Simulation summary

## NbZr3Pb2Ba2O12 [I4mm, No. 107]
DFT-PBEsol results
remark: doubtful: the cell and its end members may not have kept one structure
ΔE_mix vs. P4/mmm BaPbNb2O6 and P4/mmm BaPbZr2O6: 14.93 meV/atom